Simulation summary

## monoclinic ordered In₀.₆₂₅Ga₀.₃₇₅Se (Pm, No. 6)
rVV10 results
Voigt–Reuss–Hill shear modulus: 14.90 GPa
isotropic Young's modulus in the Voigt–Reuss–Hill (VRH) scheme: 38.17 GPa
Poisson's ratio (Voigt–Reuss–Hill average): 0.281

## tetragonal Rh₈V (I4/mmm, No. 139)
PET-OMAD-S (machine-learned potential) results
Voigt–Reuss–Hill shear modulus: 165.4 GPa
isotropic Young's modulus in the Voigt–Reuss–Hill (VRH) scheme: 412.8 GPa
elastic stiffness constant C11: 511.7 GPa
elastic stiffness constant C12: 112.3 GPa
elastic stiffness constant C13: 193.9 GPa
elastic stiffness constant C33: 431.1 GPa

## AgGa2AsSeS (C2221)
PBEsol results
Voigt–Reuss–Hill shear modulus: 25.01 GPa
isotropic Young's modulus in the Voigt–Reuss–Hill (VRH) scheme: 66.45 GPa
maximum phonon frequency at Γ (simulation cell): 322.1 cm⁻¹
energy of mixing ΔE_mix (reference states: AgGa₂AsSe₂ and AgGa₂AsS₂, both in space group I4̄m2): -1.767 meV atom⁻¹
Poisson's ratio (Voigt–Reuss–Hill average): 0.328
polycrystalline longitudinal sound velocity: 4.301 km s⁻¹

## tetragonal Y₄LaCa₃C₁₆ (I4mm, No. 107)
PET-OMAD-S (machine-learned potential) results
Voigt–Reuss–Hill shear modulus: 38.06 GPa
isotropic Young's modulus in the Voigt–Reuss–Hill (VRH) scheme: 100.5 GPa
maximum phonon frequency at Γ (simulation cell): 1797 cm⁻¹
energy of mixing ΔE_mix (reference states: LaYC₄ and CaYC₄, both in space group P4/nmm): 7.256 meV atom⁻¹
Poisson's ratio (Voigt–Reuss–Hill average): 0.320

## orthorhombic CuSc₃O (Cmcm, No. 63)
MACE-MPA-0 (machine-learned potential) results
Voigt–Reuss–Hill shear modulus: 38.41 GPa
isotropic Young's modulus in the Voigt–Reuss–Hill (VRH) scheme: 102.0 GPa
Poisson's ratio (Voigt–Reuss–Hill average): 0.327
polycrystalline longitudinal sound velocity: 5.837 km s⁻¹
transverse wave speed cT in a polycrystalline solid: 2.958 km s⁻¹
Debye characteristic temperature from elastic data: 390.0 K

## MgZnHg4Se6 (Cm)
PBEsol results
Voigt–Reuss–Hill shear modulus: 15.78 GPa
isotropic Young's modulus in the Voigt–Reuss–Hill (VRH) scheme: 43.02 GPa
maximum phonon frequency at Γ (simulation cell): 279.6 cm⁻¹
energy of mixing ΔE_mix (reference states: MgHg₂Se₃ and ZnHg₂Se₃, both in space group Imm2): 0.919 meV atom⁻¹
Poisson's ratio (Voigt–Reuss–Hill average): 0.363
polycrystalline longitudinal sound velocity: 3.255 km s⁻¹

## Mg3AgIn12 (P4/mmm)
PET-MAD-S 1.6 (machine-learned potential) results
Voigt–Reuss–Hill shear modulus: 6.35 GPa
isotropic Young's modulus in the Voigt–Reuss–Hill (VRH) scheme: 18.16 GPa
elastic stiffness constant C11: 54.60 GPa
elastic stiffness constant C12: 39.74 GPa
elastic stiffness constant C13: 37.66 GPa
elastic stiffness constant C33: 55.29 GPa

## monoclinic Ag₆RbCsTeS₃ (Cm, No. 8)
MACE-MPA-0 (machine-learned potential) results
Voigt–Reuss–Hill shear modulus: 6.04 GPa
isotropic Young's modulus in the Voigt–Reuss–Hill (VRH) scheme: 15.65 GPa
maximum phonon frequency at Γ (simulation cell): 342.4 cm⁻¹
energy of mixing ΔE_mix (reference states: CsRbAg₆Te₄ and CsRbAg₆S₄, both in space group C2/m): 1.428 meV atom⁻¹
Poisson's ratio (Voigt–Reuss–Hill average): 0.296
polycrystalline longitudinal sound velocity: 2.152 km s⁻¹